Calculated properties

crystal & symmetry & theory & result \\
\hline
HgTlF$_{3}$ & Pm$\bar{3}$m & r2SCAN meta-GGA & density 8.27 g/cm³; cohesive energy 2.74 eV/atom \\
NiBaC$_{2}$ & P4/nmm & r2SCAN+rVV10 & volume 20.7 Å³ per atom \\